Computed values

a-InGaZnO4 obtained at a quenching rate of 270 K ps⁻¹, O atom (bonded to 1 In and 2 Ga at 1.82 to 2.30 Å), defect-free, quenched sample 8 | r2SCAN with semicore states (remark: such values missed their lab check; a learned potential made the glass) | quadrupole coupling C_Q of ¹⁷O 5.51 MHz
α-cristobalite SiO2 (101) with silanol number αOH = 4.9 nm⁻² (single silanols), C atom (in a molecule with no bond to the surface; bonded to 2 H, N and C; one of 4 alike) of intact adsorbed Hf(NEtMe)4, coverage 0.61 per nm² | HSE06 ΔSCF on r2SCAN+rVV10 geometries (remark: its lab check passed, but had no case like this; at best metastable, as a reacted form is lower) | core-level C 1s binding energy (from the vacuum level of the adsorbate-free surface, calibrated to one measured line) 290.94 eV
Σ27 (552)[1-10] symmetric tilt grain boundary in fcc Al | r2SCAN (remark: not checked against measurements) | work of separation to the crystal's plain, relaxed faces 1.52 J/m² | work of cleaving the perfect crystal on the boundary's planes 2.16 J/m²
LaCuAl3 [I4mm, no. 107], r2SCAN structure | PBEsol + Boltzmann transport with a constant mean free path (remark: the same calculation in r2SCAN missed its lab check) | ordinary weak-field Hall coefficient at 295 K (negative if electron-like) (field along a) 4.19 ×10⁻¹⁰ m³/C | ordinary weak-field Hall coefficient at 295 K (negative if electron-like) (field along c) 4.43 ×10⁻¹⁰ m³/C | ordinary weak-field Hall coefficient at 295 K (negative if electron-like) (averaged over directions) 4.27 ×10⁻¹⁰ m³/C
bare (001) surface of monoclinic HfO2, C atom (in C2H6Al; bonded to 3 H and Al, and to Hf of the surface) of reacted AlMe3 (split into C2H6Al (on Hf and O) and CH3 (on Hf)), coverage 0.95 per nm² | r2SCAN ΔSCF on r2SCAN+rVV10 geometries (remark: not checked against measurements; the surface is metastable, as it has a lower form; other products may be lower) | core-level C 1s binding-energy shift (relative to C bonded to 3 H and Al in gaseous AlMe3) -0.38 eV | initial-state part of the C 1s shift (relative to C bonded to 3 H and Al in gaseous AlMe3) 1.02 eV | final-state (screening) part of the C 1s shift (relative to C bonded to 3 H and Al in gaseous AlMe3) -1.40 eV
an O vacancy holding two H in amorphous In-Ga-Zn oxide (In:Ga:Zn = 4:2:3), mean over sites | HISS (remark: a learned potential made the glass; not checked against measurements; in r2SCAN it would probably ionise first at some sites; a larger cell would probably lower r2SCAN's barrier at some sites) | lowest single-hop barrier (charge 0, from two H on metals to one H on metal and a hydroxyl) 1.14 eV
CH3Br adsorbed on Si-terminated TiSi(210) (axes b < c < a) | rev-vdW-DF2 | shortest bond from adsorbate Br to surface Ti 2.68 Å | C-H bond length within the adsorbate 1.09 Å | C-Br bond length within the adsorbate 1.99 Å
β-phase Si3N4 (0001) surface with areal densities of 6.0 NH2/nm² and 6.0 NH/nm², band of the Si-N stretch of NH2 bonded to Hf and Si (mixed with the motion of the slab's own bonds; 4 modes per cell) at the reacting site before the step N-HfCl3* + NH3 → N-HfCl2(NH2)* + HCl (earlier: HfCl4 binds at N-H and loses Cl as HCl), 1.5 nm² cell | rev-vdW-DF2 (remark: not checked against measurements) | infrared intensity (per cell, field normal to the surface) 130 km/mol
the aqueous cleavage of the B-N bond of B(OH)2-NHB(NH2)2 (a cluster model of boron nitride) by H3PO4, 3 further explicit waters, etchant at 1 mol/L, associative path | ωB97M-V/SMD//B3LYP-D4 (remark: this method missed its lab check) | Gibbs energy of the product complex relative to the separated reactants (25 °C) -28.2 kJ/mol
gas-phase dissociation SnMe3(NMe2) → SnMe3 + NMe2 | PBE0-D3(BJ)//ωB97X-D3(BJ) (remark: not checked against measurements) | bond dissociation energy at 0 K 2.56 eV
H–Si(111) (one Si–H bond per surface Si), band of the skeletal bend at N bonded to two C and Hf (mixed with the skeletal bend at Hf bonded to three N and Si; 3 modes per cell) at the reacting site after the step Si-H* + Hf(NEtMe)4 → Si-Hf(NEtMe)3* + HNEtMe, 1.2 nm² cell | PBEsol (remark: not checked against measurements; the product may have lower forms; rough, from few k-points) | infrared intensity (per cell, summed over both in-plane directions) 4.7 km/mol
I2 stacking fault on (0001) in a random wurtzite Zn0.667Mg0.333O alloy, without segregation | r2SCAN (remark: this method missed its lab check) | fault energy 114 mJ/m²
gas-phase formation of CoH(CO)3 and AlH2(CH2CHCH2) from Co(CH2CHCH2)(CO)3 and AlH3 via ligand exchange | transition-state theory with Eckart tunneling on ωB97M-V//ωB97X-D3(BJ) (remark: not checked against measurements) | log10 of the reaction probability per collision (100 °C, high-pressure limit) -9.9 | log10 of the reaction probability per collision (200 °C, high-pressure limit) -8.6 | log10 of the reaction probability per collision (300 °C, high-pressure limit) -7.8 | log10 of the reaction probability per collision (400 °C, high-pressure limit) -7.1
clean tungsten (110) surface, reaction MoCl5 → MoCl4* + Cl* at a full inhibitor layer of (dimethylamino)dimethyl(octyl)silane (bound by SiMe2(nOct)(NMe2) → SiC11H26N* + CH3*; 1.3 per nm²), less one molecule per cell,, 1.48 nm² cell | r2SCAN+rVV10 (remark: not checked against measurements; other bonds change too; the inhibitors move aside, over an unknown barrier) | reaction energy (from the separated reactants to the adsorbed products) -7.02 eV
reaction Mo((CH3)3CN)* + O* → Mo(CH3C(CH2)(CH3)N)* + OH* on Mo(111) | optB88-vdW//rev-vdW-DF2 (remark: the same calculation in rev-vdW-DF2 missed its lab check) | activation barrier from the separately adsorbed reactants 1.13 eV
elementary step SiHI* → SiI* + H* on the Si-terminated (011) surface of PtSi (axes b < a < c) | optB88-vdW//rev-vdW-DF2 (remark: not checked against measurements) | reaction energy (each species adsorbed separately) -0.45 eV
bare Ir(111) substrate, ordered monolayer of the thiol C12H26S (R-SH → RS* + ½ H2, R = dodecyl), 3.93 molecules per nm², 1 per cell | optB88-vdW on rev-vdW-DF2 geometries (remark: this kind of calculation missed its lab check; such changes were mostly too negative; noisy by about 0.05 eV) | change in work function on coating -1.94 eV
wurtzite ZnO [P63mc, no. 186], hafnium at the zinc position, charge +2 | r2SCAN | displacement of Hf from the lattice site 0.08 Å
the reaction AlBr2I* → AlBr2* + I* on Al-terminated Al3Ta(110) | optB88-vdW//rev-vdW-DF2 (remark: the same calculation in rev-vdW-DF2 missed its lab check) | activation barrier from the adsorbed reactant 0.33 eV | energy of the transition state relative to the gas-phase reactant -2.15 eV
amorphous InZnO_x (In/Zn = 5/1), In atom (bonded to 6 O; to 5 O without the defect; 3.43 Å from the defect) at interstitial H (charge -1; as H on metal; nearest metals In at 1.9 Å, In at 2.0 Å, In at 2.7 Å, In at 2.9 Å and In at 3.4 Å) | r2SCAN (remark: such values missed their lab check, which had only other elements; a learned potential made the glass; usually not the lowest form at this charge; includes a lasting rearrangement of the glass) | quadrupole coupling C_Q of ¹¹⁵In 199 MHz | field-gradient asymmetry η 0.72
cyclic adsorbate cyclo[C(CH2CH3)(O)CHCHCHCH] on a Co(0001) slab | rev-vdW-DF2 (remark: this method missed its lab check) | formation energy (against CH4(g), H2O(g) and H2(g)) 6.00 eV
amorphous 5:1:3 indium-gallium-zinc oxide, O atom (bonded to 4 In; 3.75 Å from the defect) at an O vacancy (charge 0; the missing O was bonded to 1 Ga and 2 Zn; nearest metals Ga at 1.6 Å, Zn at 1.7 Å, Zn at 1.8 Å, In at 3.0 Å and Ga at 3.4 Å) | HSE06 on r2SCAN geometries (remark: such values missed their lab check; a learned potential made the glass) | quadrupole coupling C_Q of ¹⁷O -1.65 MHz
Sc-doped monoclinic ZrO2 (P21/c) with Sc on 6.25% of cation sites and charge-compensating vacancies on 1.56% of O sites, clamped to the polar phase's (111) plane at +3% biaxial strain, in its own lowest orientation, one quasi-random Zr30Sc2O63 cell | r2SCAN+rVV10 | effective coordination number of Sc 6.2 | mean bond length of Sc 2.135 Å | effective coordination number of Zr 6.6 | mean bond length of Zr 2.142 Å | effective coordination number of O 3.4 | mean bond length of O 2.140 Å
ring cleavage of surface-bound cyclo[CH(O)CHCHCHCH] to give the open-chain species CHCHCHCHCHO* on Ru(0001) | harmonic transition-state theory on optB88-vdW//rev-vdW-DF2 (remark: the same calculation in rev-vdW-DF2 missed its lab check on barriers) | log10 of the forward rate constant in s⁻¹ (200 °C) 6.2 | log10 of the forward rate constant in s⁻¹ (300 °C) 7.4 | log10 of the forward rate constant in s⁻¹ (400 °C) 8.3 | log10 of the backward rate constant in s⁻¹ (300 °C) 2.3
t-phase Hf0.5Zr0.5O2 (P42/nmc) doped with 6.25% V (cation-site basis) and 3.12% N (anion-site basis), stress-free, one quasi-random Hf15Zr15V2O62N2 cell | HSE06 (remark: not checked against measurements; the tetragonal cell is distorted, and is tetragonal only on average) | computed band gap (counting any defect levels) 4.27 eV
ZnSe [F-43m, no. 216], intrinsic SF on (111), in a short supercell | PBEsol on r2SCAN geometries (remark: the same calculation in r2SCAN missed its lab check on alloys) | fault energy 18.9 mJ/m²
gas-phase reaction PCl3 + HF → PFCl2 + HCl | transition-state theory on r2SCAN-D4//PBE0-D3(BJ) (remark: not checked against measurements; the barrier from the reactants' complex may be much higher) | log10 of the rate per molecule in s⁻¹ under 100 Pa of the co-reactant (200 °C) -10.0 | log10 of the rate per molecule in s⁻¹ under 100 Pa of the co-reactant (300 °C) -7.6 | log10 of the rate per molecule in s⁻¹ under 100 Pa of the co-reactant (400 °C) -6.0
gaseous SbMe2(iPr), name: isopropyldimethylantimony | ωB97M-V without VV10//ωB97X-D3(BJ) | dipole moment 0.76 D
one added water molecule (whole or as two hydroxyls) in amorphous In-Zn oxide (In:Zn = 1:2), at a site beside a void where it rests at charge 0 as two hydroxyls, with O bonded to Zn at 1.99 Å, Zn at 2.14 Å, In at 2.27 Å, and O bonded to Zn at 2.09 Å, In at 2.17 Å | HSE06 (relaxed in HSE06) (remark: a learned potential made the glass; not checked against measurements, and a related check on crystals missed; one site in one model; includes a lasting rearrangement of the glass) | energy as two hydroxyls less that as the whole molecule -1.13 eV
surface reaction CH3CH2I_ads → CH2CH2I_ads + H_ads on single-crystal Ni(111) | harmonic transition-state theory on rev-vdW-DF2 (remark: this method missed its lab check on barriers; further bonds break past the saddle) | log10 of the forward rate constant in s⁻¹ (200 °C) 4.6 | log10 of the forward rate constant in s⁻¹ (300 °C) 6.0 | log10 of the forward rate constant in s⁻¹ (400 °C) 7.0 | log10 of the backward rate constant in s⁻¹ (300 °C, per site at unit coverages) 12.3 | log10 of the reaction probability per collision from the gas (300 °C) -0.9
amorphous 5:1:6 indium-gallium-zinc oxide, O atom (of a hydroxyl; neighbours Zn at 2.02 Å (which has 4 O), In at 2.13 Å (5 O), In at 2.52 Å (6 O); H at 1.014 Å; 1.01 Å from the defect) at interstitial H (charge +1; as a hydroxyl; nearest metals Zn at 2.5 Å, In at 2.5 Å, Ga at 2.6 Å, Zn at 2.7 Å and Zn at 3.0 Å), 1 eV broadening, energy scale calibrated to ZnO's measured peak | r2SCAN with a full core hole (remark: such values missed their lab check; a learned potential made the glass; includes a lasting rearrangement of the glass) | onset of the O K-edge absorption (where the cross-section reaches 0.25 Mb) 532.60 eV | centroid of the O K-edge absorption (over 528 to 548 eV) 539.49 eV | peak energy of the O K-edge absorption (1st of 2 peaks) 533.7 eV | peak energy of the O K-edge absorption (2nd of 2 peaks) 539.0 eV
gaseous Ta(O)H, name: hydridooxotantalum | ωB97M-V without VV10//ωB97X-D3(BJ) (remark: not checked against measurements; a ground state's spin is unsure) | mean static electronic polarizability 9.81 Å³